First-principles data

formula; symmetry; theory; result
Hf2Rh3; C2/m, monoclinic; r2SCAN; "plasma frequency 3.13 eV; rms Fermi velocity 4.11 ×10⁵ m/s; resistivity times mean free path 22.5 ×10⁻¹⁶ Ω m²; lowest plasma frequency 2.76 eV; highest plasma frequency 3.54 eV; resistivity times mean free path along best axis 18.7 ×10⁻¹⁶ Ω m²"
Cs8Ni3O8; C2/m, monoclinic; HSE06; "sizes of the largest moments within atomic spheres (Ni) 1.79 μB; sizes of the largest moments within atomic spheres (O) 0.39 μB"
Ba2Zn4Sn3Ge; P-4m2, tetragonal; r2SCAN; resistivity times mean free path along worst axis 62.3 ×10⁻¹⁶ Ω m²
Na2ZnB2O5; C2/c, monoclinic; r2SCAN shifted to the HSE06 gap; "refractive index at long wavelengths 1.55; electronic permittivity 2.39; refractive index at 589 nm 1.56; birefringence at long wavelengths 0.074; birefringence at 589 nm 0.077; Abbe number 60"